{"formula": "trigonal Mg3ZnSiGeO8", "sg": "P3m1", "xc": "HSE06@PBE", "theoretical band gap [eV]": 5.29}